DFT results

[PBEsol on r2SCAN+rVV10 geometries] shorted metal-ferroelectric-metal structure of Pca2_1 Hf₀.₅Zr₀.₅O₂(001) with W(110) as top and bottom electrodes, 8 cation planes thick, ordered alloy, bcc W strained to fit the film, abrupt single-domain model, polarization counted from cubic fluorite, with Ti in place of the metal of the electrode's first plane at its top interface (remark: not checked against measurements; a band edge is near the Fermi level in r2SCAN+rVV10, so carriers may spill into the film; electrons in the film probably pin an interface's barrier; such voltages were far off in lab checks, mostly with the wrong sign): built-in voltage (Φ_Bn,top − Φ_Bn,bottom)/q at D = 0 = -0.87 V